α-cristobalite SiO2(101) with 4.9 single silanols per nm², C atom (in C6H14O3V; bonded to 3 H and C; one of 4 alike) of the adsorbed product of the step O-H* + VO(OiPr)3 → O-VO(OiPr)2* + iPrOH, coverage 0.61 per nm² by r2SCAN ΔSCF on r2SCAN+rVV10 geometries (remark: not checked against measurements; the product may have lower forms) => core-level C 1s binding-energy shift (relative to C bonded to 3 H and C in gaseous VO(OiPr)3) 0.21 eV, initial-state part of the C 1s shift (relative to C bonded to 3 H and C in gaseous VO(OiPr)3) 0.62 eV, final-state (screening) part of the C 1s shift (relative to C bonded to 3 H and C in gaseous VO(OiPr)3) -0.41 eV
amorphous InGaZnO4 of low density (5.24 g/cm³), Ga atom (bonded to 4 O; 3.40 Å from the defect) at interstitial H (charge +1; as a hydroxyl; nearest metals In at 2.4 Å, In at 2.6 Å, Ga at 2.9 Å, Ga at 3.0 Å and Zn at 3.2 Å) by r²SCAN (remark: such values missed their lab check; a learned potential made the glass) => quadrupole interaction constant C_Q of the ⁷¹Ga nucleus 23.9 MHz, asymmetry parameter η of the electric field gradient tensor 0.88
clean Ru(0001), reaction MoCl5 → MoCl4* + Cl* at a full inhibitor layer of acetylacetone (enol) (bound by Hacac → C5H7O2* + ½ H2; 2.5 per nm²), less one molecule per cell,, supercell area of 1.57 nm² by optB88-vdW//r2SCAN+rVV10 (remark: not checked against measurements) => reaction energy before product desorption, relative to the separated reactants -4.58 eV
the gas-phase dissociation InMe2(CH2Ph) → InMe(CH2Ph) + CH3 by PBE0-D3(BJ)//ωB97X-D3(BJ) (remark: not checked against measurements) => dissociation energy at 0 K 2.53 eV
Si(nPr)(OMe)3 adsorbed on Si(100)-(2×1), with one H on each dimer atom, coverage 0.42 per nm², intact by r2SCAN+rVV10 => adsorbate net charge from Bader analysis -0.02 e, shift in the local vacuum level above the surface upon adsorption -0.17 eV
SiF overlayer on Mo(110), A = 1.12 nm² by rev-vdW-DF2 (remark: lies above a mixture of thinner and denser layers in rev-vdW-DF2) => adlayer energy of formation normalized per adsorbate, 5.3 adsorbates per nm², reference gases HF, SiH<sub>4</sub> and H<sub>2</sub> -2.61 eV
Si2Cl6 adsorbed on fluorinated monoclinic HfO2(001), with 7.6 bridging F per nm², coverage 0.95 per nm², intact by r2SCAN+rVV10 (remark: partly dissociated, with a bond stretched by over 18%; one of several forms of this termination; the surface is metastable, as it has a lower form) => E<sub>def</sub>(surface) 1.37 eV, E(adsorbate in adsorbed geometry) − E(relaxed free adsorbate) 3.03 eV, adsorbate-surface interaction energy E<sub>int</sub> at the adsorbed geometry -6.44 eV, adsorption energy contribution from nonlocal vdW correlation -0.77 eV
clean Ir(111), Ru atom (in C14H17Ru; bonded to 10 C) of the adsorbed product of the step Ru(EtCp)2 → C14H17Ru* + H* (Ru(EtCp)2 dissociates at a C-H bond of an ethyl's CH3), θ = 0.98 nm⁻² by r2SCAN ΔSCF on r2SCAN+rVV10 geometries (remark: its lab check passed, but had no case like this; its calibration, in a metal, may not carry over; the product may have lower forms; a charge-transfer final state, so the main line may lie higher; less sure for a transition metal in a compound) => Ru 3d5/2 XPS peak position on a Fermi-referenced binding-energy scale calibrated with one measured line 280.17 eV